Simulation summary

* Ba₃SrCu₂ (C2/m): r²SCAN+rVV10 elastic constant (C11) 19.7 GPa, elastic constant (C12) 7.8 GPa, elastic constant (C13) 6.9 GPa, elastic constant (C22) 36.7 GPa, elastic constant (C23) 6.4 GPa, elastic constant (C33) 20.3 GPa
* Y2MgRu (P4/mmm): r2SCAN states at the Fermi level 0.58 per eV per atom